Calculated properties

monoclinic In₃GaP₃As (No. 6) | vdW-DF-cx | formation energy referenced to the Amm2 phases of In₄P₃As and Ga₄P₃As 20.38 meV per atom